formula  symmetry  theory  result  experiment
monoclinic PtBa3O6  C2/m  HSE06  electronic permittivity 6.18; refractive index 2.49; birefringence 0.113; reflectance below the gap 0.182; electronic polarisability 25.5 Å³ per formula unit  -
paraelectric Sn2P2S6  -  r2SCAN  electronic permittivity 7.11; ionic permittivity 25.2; refractive index 2.67; birefringence 0.237; reflectance below the gap 0.207; electronic polarisability 38.5 Å³ per formula unit  Sn2P2S6 (Pc): refractive index = 2.8 (single crystal, at 1313 nm)
low-temperature Li3AsO4  -  HSE06  electronic permittivity 2.60; refractive index 1.61; birefringence 0.020; reflectance below the gap 0.055; electronic polarisability 6.88 Å³ per formula unit  -
rhombohedral CoBO3  R-3c  HSE06  electronic permittivity 5.03; refractive index 2.24; birefringence 0.094; reflectance below the gap 0.147; electronic polarisability 5.36 Å³ per formula unit  -